Calculated properties

We ran DFT-LDA on CdZnMg2Se4 (space group Cm) (+2% biaxial strain in the (010) plane) and found that its strain energy is 5.774 meV per atom and its average in-plane normal stress (+ tensile, − compressive) is 1.808 GPa.

When 2H-MoTe2 (+2.4% shear strain between [11-20] and [0001]) is calculated with rVV10, the strain energy is 0.767 meV per atom and the shear stress is 0.374 GPa.